First-principles data

PBEsol on HSE06 geometries run on corundum (Al2O3), Ga–N defect pair (Ga(Al)–N(O)), charge +2, spin 1/2, about C1 symmetry, nucleus: Al with 5 O at 1.84 to 1.96 Å and 1 N at 2.10 Å, 2.1 Å from the atom with the most spin (remark: the isotropic part lacks core polarization) finished: ²⁷Al Fermi contact coupling A_iso = -11.7 MHz, b(²⁷Al) = (A_∥ − A_iso)/2 = 2.03 MHz
PBEsol on HSE06 geometries run on AlN, Ge–vacancy defect pair (Ge(Al)–Vac(N)), charge -1, spin 1/2, about Cs symmetry, nucleus: Al with 3 N at 1.92 to 1.96 Å, 2.77 Å from the atom with the most spin, mean of 2 alike (remark: this charge is never the stable one; the isotropic part lacks core polarization) finished: ²⁷Al Fermi contact coupling A_iso = 295 MHz, b(²⁷Al) = (A_∥ − A_iso)/2 = 16.0 MHz